ωB97X-D3(BJ) run on homogeneous gas reaction SiH(CH3)3 + GeH2 → CH3Si(CH3)2GeH3 (bond insertion) finished: Hirshfeld charge on the Si in the product = 0.30 e, Hirshfeld charge on the Ge in the product = 0.14 e